Simulation summary

Calculations on gaseous RuI(CO)⁻ (triplet, anion of: carbonyliodoruthenium) with ωB97M-V//ωB97X-D3(BJ) (remark: the singlet is spin-contaminated, so the true gap is probably about twice this) yield a relative electronic energy of the singlet (triplet = 0) of 0.31 eV. Calculations on a surface O atom (bonded to H and 3 Al; 0.1 Å below the adsorbate-free surface's top heavy atom) beside reacted HCl (split into Cl (on Al) and H (on O)) on bare α-Al2O3(0001) (coverage 0.73 per nm²) with r²SCAN+rVV10 (remark: other products may be lower) yield a d(O–H) of 0.97 Å, a minimum O–Al bond length of 1.87 Å and a length of the longest oxygen–aluminum bond of 2.08 Å. With r²SCAN+rVV10 on rescaled PBEsol geometries, we obtain for the step running along the [1-10] direction on the (110) facet of ruthenium aluminide [Pm-3m, no. 221] (unreconstructed, one layer high, from the vicinal (2 2 -1) surface with terraces 6.0 Å wide, second lowest-energy edge termination in PBEsol at midway chemical potentials, whose least coordinated atom is Ru with 7 neighbours, with 0.5 fewer Al atoms per period than the crystal and its terraces would have) (remark: run without spin, though a magnetic state lies lower; such dipoles came out smaller than the few measured ones) a step dipole moment per repeat unit (positive when it reduces the work function) of -0.002 D. With rev-vdW-DF2//r²SCAN+rVV10, we obtain for the reaction [C4H9S]* + MoCp2H2 → H* + [C4H9S]MoH(C5H5)2 (MoCp2H2 = bis(cyclopentadienyl)dihydridomolybdenum) at a full inhibitor layer of butanethiol (bound by BuSH → C4H9S* + ½ H2; 5.9 per nm²) on bare Mo(110) (1.54 nm² cell) (remark: not checked against measurements; other bonds change too) a reaction energy to the adsorbed products, relative to the separated reactants of 3.91 eV and an overall energy change of reaction from isolated reactants to isolated products of 1.82 eV. With rev-vdW-DF2, we obtain for the reaction Ni(Cp)* → Ni(cyclo[CCHCHCHCH])* + H* on Si-terminated NiSi2(111) (remark: this method puts whole depositions too far uphill) a reaction energy relative to isolated adsorbed species, without coadsorbate interactions of 0.12 eV. With LC-ωPBE-D3(BJ)/SMD//B3LYP-D4, we obtain for Si–Ge bond cleavage in SiH(OH)2-GeH3 (a cluster model of SiGe) by F⁻ in aqueous solution (3 further explicit waters, etchant at 1 mol/L, associative path) (remark: this method missed its lab check; in ωB97M-V/SMD it lies below a neighboring minimum, so is no barrier from that side) a free energy of the second transition state (Si–Ge bond breaking) relative to the isolated reactants at 25 °C of 51.0 kJ/mol. Calculations on LaCu2Si2 [I4/mmm, no. 139] (r2SCAN structure) with PBEsol + Boltzmann transport with a constant relaxation time (remark: the same calculation in r2SCAN missed its lab check on Hall coefficients for a constant mean free path) yield an ordinary Hall effect (OHE) coefficient in a weak a-axis magnetic field at 295 K (negative for electrons) of 3.24 ×10⁻¹⁰ m³/C, a 295 K low-field ordinary Hall coefficient (B along c, electrons negative, holes positive) of 1.23 ×10⁻¹⁰ m³/C and a low-field ordinary Hall constant at 295 K, averaged over field directions (positive if hole-like) of 2.57 ×10⁻¹⁰ m³/C. Calculations on MoO(NH3)Cl* rearrangement to MoO(HCl)(NH2)* over Mo/N-terminated β-Mo2N(001) with harmonic transition-state theory on rev-vdW-DF2 (remark: this method missed its lab check on barriers; only an estimate, as no saddle converged) yield a log10 of the rate constant of the forward reaction in s⁻¹ at 200 °C of -12.3, a log10 of the rate constant of the forward reaction in s⁻¹ at 300 °C of -7.6, a log10 of the rate constant of the forward reaction in s⁻¹ at 400 °C of -4.3 and a lg(k_rev/s⁻¹) at 300 °C of 10.1. With PBEsol, we obtain for a rutile-type TiO2–GeO2 superlattice with (100) interfaces (3 and 1 cation planes in turn, stress-free, space group P2/m, the ideal rutile cell's axes, single domain at 0 K and fixed strain) (remark: the same calculation in r2SCAN+rVV10 missed its lab check; undoped rutile TiO2 comes out much too soft) a lowest principal static dielectric constant of 48.6, a middle eigenvalue of ε_static of 79.7 and a largest principal zero-frequency dielectric constant of 407. With r²SCAN+rVV10, we obtain for the etch step (*Si)2(*SiF)CF + HF(g) → (*Si)(*SiF)CHF + *SiF (HF breaking the C-Si back bond; C in place of the reacting Si atom) on F/Si(100)-(2×1) with F-Si-Si-F dimers (1.18 nm² cell) (remark: this method missed its lab check on barriers) an activation barrier relative to the adsorbed reactants of 1.77 eV, a relative TS energy (separated reactants = 0) of 1.34 eV and a back-reaction barrier of 2.33 eV. With rev-vdW-DF2, we obtain for an ordered monolayer of the thiol C8H18S (R-SH → RS* + ½ H2, R = octyl) on (111) face of bare rhodium (4.02 molecules per nm², 1 per cell) (remark: not checked against measurements) a grafting energy per molecule from the vapour onto the ungrafted surface (favourable when negative) of -2.62 eV, an energy change per unit area on reaction of the gas with the uncoated surface (negative if energy is released) of -10.5 eV/nm² and a bare-substrate work function of 5.46 eV. Calculations on a shorted capacitor of tetragonal (P4mm) BaTiO3 (001) between SrO-ended SrRuO3(001) electrodes (17 cation planes thick, ending in TiO2, cubic perovskite SrRuO3 strained to fit the film, abrupt single-domain model, with Hf in place of all the outermost cations at its top interface, polarized away from the top interface) with TASK on r²SCAN+rVV10 geometries (remark: not checked against measurements) yield a Δ(E_CBM − EF) at the top interface relative to the stoichiometric termination of -0.06 eV. Calculations on near-interface V_S, amorphous Al2O3 on 1L MoS2 (1.5 Å into the monolayer MoS2 from interface 2, at a site bonded to 3 Mo) with HSE06+D3(BJ) (remark: one site in one model) yield a total spin magnetization in charge state -2 of 2 μ_B, a shortest Mo-Mo distance across the vacancy in charge state -2 of 3.16 Å and a largest local magnetic moment by Hirshfeld analysis, on Mo, charge state -2 of 0.69 μ_B. Calculations on CO adlayer/ε-TaN(10-11) (N-terminated) (1.12 nm² cell) with rev-vdW-DF2 (remark: not checked against measurements; the surface itself rearranges; at best metastable in rev-vdW-DF2; a forced packing, past saturation) yield an average adsorption energy per adsorbate at a coverage of 15.2 nm⁻² (negative if bound) of -0.50 eV. With PBEsol on r²SCAN geometries, we obtain for substitutional Ru on the Ti site in amorphous TiB2 (mean over sites) (remark: not checked against measurements; a learned potential made the glass; sites were chosen for an easy hop of the host's atom) an Em (hop into adjacent Ti vacancy) of 1.66 eV. With r²SCAN + Boltzmann transport with electron-phonon scattering, we obtain for rock salt scandium bismuthide [Fm-3m, no. 225] (remark: this method missed its lab check; without dispersion, so weakly bound layers or chains may lie too far apart) a resistivity due to electron-phonon scattering at 295 K of 19.6 μΩ·cm and an electron mean free path λ at 295 K, from the ρλ product and the phonon-limited resistivity of 27.3 nm.